C10H4Br2N4S4 [P21/c], pressurized to 3 GPa
functional: r2SCAN+D3(BJ)
frequency of the lowest Γ-point optical mode (negative values denote imaginary frequencies): 41.35 cm-1

Rb2CaCl2I2 [I4/mmm]
functional: PBEsol
volume per atom: 37.1 Å³/atom

NbWCo10 [P312]
functional: SevenNet-0 (machine-learned potential)
formation energy per atom: -0.07 eV atom⁻¹

Sc2MnIr3 [P-3m1]
functional: LDA
remark: doubtful: it includes the strain energy of another functional's geometry
formation energy per atom: -0.57 eV atom⁻¹

Au3Ag6In2 [C2/m]
functional: HSE06
volume per atom: 18.3 Å³/atom

CrMn3S6 [R-3]
functional: PBEsol+DMFT
computed band-gap energy: 0.00 eV

HfCrN [P4/nmm], +2% [001] uniaxial strain
functional: PET-OMAD-S (machine-learned potential)
strain energy: 5.023 meV atom⁻¹
longitudinal stress in uniaxial tension (+) or compression (−): 6.809 GPa

MgCuO2 [Cmme]
functional: PBEsol
computed band-gap energy: 0.00 eV

Co5Al4Si [P4/mmm]
functional: PBEsol+DMFT
largest paramagnetic-state d-shell local moment at long times: 0.250 Bohr magnetons
maximum equal-time d-shell moment: 1.326 Bohr magnetons
quasiparticle mass enhancement: 1.450

Fe5Al3 [Cmmm], +1.5% uniaxial strain along [001]
functional: HISS
remark: doubtful: the cells may be in different spin or electronic states, so their differences needn't come from the stated change
magnetization M: 1.58 Bohr magnetons per atom

cubic perovskite strontium stannate, +1.5% biaxial strain parallel to (111)
functional: LDA (VWN)
effective mass of electrons: 0.18 m₀

C15 ScNi2, pressurized to 10 GPa
functional: LDA
DOS near EF (about ±0.2 eV): 0.615 states/eV per atom

TaPd2 [Immm]
functional: PET-OMat-S (machine-learned potential)
formation energy per atom: -0.46 eV atom⁻¹

Ti4Ir2Co4NiPtAl4 [I-42m], +2% uniaxial strain along [001]
functional: PBEsol+DMFT
computed band-gap energy: 0.00 eV

NaSc2NbO6 [R3]
functional: r2SCAN
strong optical absorption onset E_onset at 10 μm⁻¹: 4.331 eV
optical reflectance for 589 nm light: 13.61 %
index of refraction at 589 nm: 2.169
optical extinction coefficient at a wavelength of 589 nm: 0.000
index of refraction at 193 nm: 2.340
optical extinction coefficient at a wavelength of 193 nm: 1.108

In2GaAlN4 [Imm2], +2% biaxial strain in the (001) plane
functional: PBEsol
directionally averaged hole effective mass (harmonic mean): 0.714 m₀
strain energy: 4.708 meV atom⁻¹
⟨σ∥⟩ (tension positive): 2.705 GPa

CuGaSi2O6 [R3], -2% biaxial strain parallel to (0001)
functional: PBEsol
effective mass of electrons: 0.37 m₀

TaIr [Cmcm]
functional: MACE-MPA-0 (machine-learned potential)
formation energy per atom: -0.58 eV atom⁻¹

NbMoCo6 [P4/mmm]
functional: PBEsol
frequency of the lowest Γ-point optical mode (negative values denote imaginary frequencies): 148.2 cm-1

Ti2Nb2AgCu5 [P4mm]
functional: PET-OMat-S (machine-learned potential)
formation energy per atom: 0.04 eV atom⁻¹

Cs3VO2S2 [Imm2]
functional: PBEsol
directionally averaged hole effective mass (harmonic mean): 3.691 m₀

Mg2Cd2S3Se [R3m]
functional: PBEsol
remark: without LO-TO splitting
highest phonon wavenumber at q = 0 (without LO–TO splitting): 363 cm-1

Cu2MgCl4 [Ama2]
functional: PBEsol
volume per atom: 21.6 Å³/atom

Ca2GeP2 [Cmc21]
functional: PBEsol+D3(BJ)
remark: doubtful: the gap is so narrow that the bands may be crossed or inverted
computed band-gap energy: 0.10 eV

FeSi-type cobalt monosilicide, +1% [111] uniaxial strain
functional: OFR2
volume per atom: 10.5 Å³/atom

scheelite-type KTcO4 [I41/a], +1.6% biaxial strain in the (001) plane, other dimensions held
functional: rSCAN
effective mass of electrons: 2.73 m₀

CoFe7 [Fm-3m]
functional: TASK
DOS near EF (about ±0.2 eV): 0.777 states/eV per atom
electron spin polarization in an energy window around EF: -64.92 %
maximum site-projected spin moment: 2.955 Bohr magnetons

LaTlTe2 [R-3m]
functional: r2SCAN
ΘD (elastic): 159.9 K

LaCuSe2 [P63/mmc]
functional: DD-RSH-CAM
computed smallest valence-to-conduction band gap at the same k-point: 3.890 eV
median ħω of optical transitions: 7.167 eV

Ag2HfWO6 [R3]
functional: r2SCAN+rVV10
remark: doubtful: it includes the strain energy of another functional's geometry
formation energy per atom: -2.13 eV atom⁻¹

Sc4N [Cmce]
functional: PBEsol
volume per atom: 19.0 Å³/atom

CsKGe2Bi2 [P3m1]
functional: r2SCAN
volumetric mass density: 5.581 g/cm³
⟨dNN⟩: 3.083 Å
unit cell dimension a: 4.318 Å
c: 13.55 Å
Bi-site bond length averaged over the 3 nearest neighbours: 2.836 Å